Calculated properties

Task: estimate the r2SCAN+rVV10 result for Ti2Be2CN2 (R-3m).
Answer: ρ 4.37 g/cm3, cohesive energy of the solid 6.26 eV atom⁻¹ and D(EF) 0.248 per eV per atom

Task: estimate the GGA-PBE result for LiHS (Pmc21).
Answer: ρ 1.38 g/cm3, formation energy ΔEcp relative to the most competing phases -23 meV/atom and cohesive energy of the solid 3.09 eV atom⁻¹
In the lab, LiHS (P42/mmc) shows a density of 1.38 g/cm³.

Task: estimate the r²SCAN result for Ga₂BePd (Cmcm).
Answer: ρ 7.60 g/cm3, formation energy ΔEcp relative to the most competing phases 275 meV/atom, cohesive energy of the solid 3.49 eV atom⁻¹ and D(EF) 0.30 per eV per atom

Task: estimate the GGA-PBEsol result for MnCuKF₆ (C2/c).
Answer: ρ 3.28 g/cm3 and D(EF) 0.20 per eV per atom

Task: estimate the r2SCAN+rVV10 result for pyrite-type magnesium ditelluride.
Answer: ρ 5.31 g/cm3, formation energy ΔEcp relative to the most competing phases -29 meV/atom and cohesive energy of the solid 2.99 eV atom⁻¹

Q: What does GGA-PBE give for Ca₂NI (R3̄m)?
A: The ρ is 3.97 g/cm3, the formation energy ΔEcp relative to the most competing phases is -63 meV/atom and the cohesive energy of the solid is 3.77 eV atom⁻¹.

Q: What does r²SCAN give for Cr₂SbAsO₆ (P3̄)?
A: The ρ is 4.54 g/cm3, the formation energy ΔEcp relative to the most competing phases is 1 meV/atom and the cohesive energy of the solid is 4.84 eV atom⁻¹.

Q: What does GGA-PBE give for WRbF₇ (R3m)?
A: The ρ is 2.41 g/cm3, the formation energy ΔEcp relative to the most competing phases is 34 meV/atom and the cohesive energy of the solid is 4.68 eV atom⁻¹.

Q: What does r2SCAN+U give for SnMoF6 (R-3)?
A: The ρ is 4.17 g/cm3 and the formation energy ΔEcp relative to the most competing phases is 141 meV/atom.

Q: What does r²SCAN give for LiEuAs (P63/mmc)?
A: The ρ is 5.83 g/cm3, the formation energy ΔEcp relative to the most competing phases is 6 meV/atom, the cohesive energy of the solid is 3.41 eV atom⁻¹ and the D(EF) is 0.16 per eV per atom.

Task: estimate the r2SCAN+rVV10 result for AuLiI₃Br (Pc) (treated as non-magnetic).
Answer: ρ 5.83 g/cm3 and cohesive energy of the solid 2.44 eV atom⁻¹

Task: estimate the r2SCAN+rVV10 result for TiIn₂Br₆ (Fm3̄m).
Answer: ρ 4.73 g/cm3 and cohesive energy of the solid 3.20 eV atom⁻¹

Task: estimate the r²SCAN result for Sn₂MgF₆ (P2₁/c).
Answer: ρ 3.98 g/cm3, formation energy ΔEcp relative to the most competing phases 21 meV/atom and cohesive energy of the solid 4.36 eV atom⁻¹

Q: What does r²SCAN give for OsKO₄ (I4̄)?
A: The ρ is 4.81 g/cm3, the formation energy ΔEcp relative to the most competing phases is 8 meV/atom and the cohesive energy of the solid is 4.78 eV atom⁻¹.

Q: What does r²SCAN give for LiCeIrSi2 (P4/nmm)?
A: The ρ is 7.38 g/cm3, the formation energy ΔEcp relative to the most competing phases is -7 meV/atom, the cohesive energy of the solid is 5.25 eV atom⁻¹ and the D(EF) is 0.41 per eV per atom.

Q: What does r2SCAN+rVV10 give for Zn₃Li₂NaP₃ (R3m) (treated as non-magnetic)?
A: The ρ is 3.86 g/cm3 and the cohesive energy of the solid is 2.73 eV atom⁻¹.

Task: estimate the r²SCAN result for Cu₂Ba (P6/mmm).
Answer: ρ 5.96 g/cm3, formation energy ΔEcp relative to the most competing phases 42 meV/atom, cohesive energy of the solid 3.26 eV atom⁻¹ and D(EF) 0.44 per eV per atom

Task: estimate the r2SCAN+rVV10 result for K3Ag2AuBi2 (C2/m).
Answer: ρ 6.42 g/cm3, formation energy ΔEcp relative to the most competing phases 11 meV/atom and cohesive energy of the solid 2.60 eV atom⁻¹

Q: What does GGA-PBE give for AuTaTe3 (Cmcm)?
A: The ρ is 9.63 g/cm3, the formation energy ΔEcp relative to the most competing phases is 70 meV/atom, the cohesive energy of the solid is 3.89 eV atom⁻¹ and the D(EF) is 0.148 per eV per atom.

Q: What does r²SCAN give for KBe2(BO3)F2 (R32)?
A: The ρ is 2.44 g/cm3, the formation energy ΔEcp relative to the most competing phases is -26 meV/atom and the cohesive energy of the solid is 5.81 eV atom⁻¹.
When it is measured, the density is 2.41 g/cm³ (single crystal).

Task: estimate the r²SCAN result for TaThLaO₆ (C2).
Answer: ρ 8.45 g/cm3 and cohesive energy of the solid 7.59 eV atom⁻¹

Q: What does GGA-PBE give for B2 TaRu (Pm-3m)?
A: The ρ is 14.65 g/cm3, the cohesive energy of the solid is 7.72 eV atom⁻¹ and the D(EF) is 1.74 per eV per atom.
In the lab, TaRu (L1_0, P4/mmm) shows a density of 14.83 g/cm³.

Task: estimate the GGA-PBE result for KCeZn4Ge4 (Cmmm).
Answer: ρ 5.95 g/cm3, formation energy ΔEcp relative to the most competing phases 41 meV/atom, cohesive energy of the solid 2.69 eV atom⁻¹ and D(EF) 0.90 per eV per atom

Task: estimate the r²SCAN result for BeF₂ (beryllium fluoride) (P6₃/mmc).
Answer: ρ 1.40 g/cm3, formation energy ΔEcp relative to the most competing phases 27 meV/atom and cohesive energy of the solid 5.33 eV atom⁻¹
In the lab, BeF2 (amorphous) shows a density of 1.986 g/cm³ (298 K). In the lab, BeF2 (β-cristobalite, Fd-3m) shows a cohesive energy of 5.195 eV per atom.